Crystal, Space group, System, Functional, Work function Φ [eV]
orthorhombic AsNbP2Ta2, Amm2, "(010) face, d_slab = 5.0 Å", r2SCAN, 4.40
tetragonal Cu4Ni4Zn, I4/mmm, "(001) face, d_slab = 7.1 Å", HSE06, 4.66
cubic CrIrTiZn, F-43m, "(110) face, d_slab = 10.7 Å", PBEsol, 4.69
rhombohedral Mo3Si2V3, R32, "(10-10) face, d_slab = 7.8 Å", r²SCAN+D3(BJ), 4.13